Calculated properties

* interstitial molecular O2 in low-density amorphous InGaZnO4 (ρ = 4.75 g/cm³), void-adjacent site where it sits as triplet O2 in charge state 0, one O not bonded to any metal, the other bonded to Zn at 2.49 Å: HSE06 hybrid DFT (remark: a learned potential made the glass; not checked against measurements, and a related check on crystals missed; one site in one model) effective correlation energy U 0.81 eV